First-principles data

crystal; space group; system; theory; result
K2PtSe2 (potassium platinum selenide); Immm; -; r²SCAN+rVV10; bulk modulus 36 GPa
Fe8Al; I4/mmm; (411) surface; DFT (r2SCAN); surface energy 2.5 J/m2
La3S4; I-43d; -; linear response in PBEsol; electron-phonon coupling λ 1.19
As2 Bi1 Te3; P-3m1; -; r²SCAN+rVV10; net magnetic moment 0.0 μB/atom
Sc2MgN (scandium magnesium nitride); P63/mmc; -; DFT (r2SCAN); "density 2.99 g/cm³; energy above competing phases 49 meV/atom; cohesive energy 4.70 eV/atom; states at Fermi level 0.51 per eV per atom"
La3MnFeS7 (lanthanum manganese iron sulfide); P63; -; hybrid DFT (HSE06); calculated least direct gap 2.33 eV
CsGdCdTe3 (cesium gadolinium cadmium telluride); Cmcm; -; r²SCAN+rVV10; formation energy -1.3 eV/atom
ZrTi3N4 (zirconium titanium nitride); Cmmm; -; DFT (PBEsol); bulk modulus 288 GPa
Mo3Re2C; P4132; (310) surface; DFT (r2SCAN); surface energy 2.9 J/m2
Pd6Cu7; I4/mmm; -; DFT (r2SCAN); net magnetic moment 0.0 μB/atom
O6 Rh1 Sr1 Te1; P312; -; hybrid DFT (HSE06); volume 14 Å³/atom
Mg2TeSe; P-4m2; (100) surface; DFT (r2SCAN); surface energy 0.4 J/m2
MgGaAlSe4 (magnesium gallium aluminum selenide); I-4; -; r²SCAN+rVV10; net magnetic moment 0.0 μB/atom
orthorhombic SiSe2; Ibam; -; r²SCAN+rVV10; lattice thermal conductivity in its best direction at 300 K by the Boltzmann equation in r2SCAN 15.14 W/(m K)
calcium magnesium oxide; P-4m2; -; hybrid DFT (HSE06); formation energy -2.7 eV/atom
Pd2BiTe (palladium bismuth telluride); P-6m2; -; DFT (r2SCAN); "density 10.27 g/cm³; energy above competing phases -1 meV/atom; cohesive energy 3.53 eV/atom; states at Fermi level 0.47 per eV per atom"